Crystal & Case & Method & Remark & Distance from W to its nearest atom [Å] \\
\hline
an extra W atom in hydrogenated amorphous silicon carbonitride (SiCN:H) with 21% H & charge +4, mean over cells' lowest sites & r2SCAN & this method missed its lab check; the glass is a bond-switching model; the guest binds to a flaw of the glass in some cells & 1.82 \\